1. α-cristobalite SiO2(101) with 4.9 single silanols per nm², band of the O-H stretch of weakly hydrogen-bonded OH bonded to Si (the higher in wavenumber of 2 such; 2 modes per cell) at the reacting site before the step O-H* + InMe3 → O-InMe2* + CH4, 1.6 nm² cell: PBEsol (remark: such values missed their lab check in r2SCAN+rVV10) intensity-weighted band center in the harmonic approximation 3588 cm^-1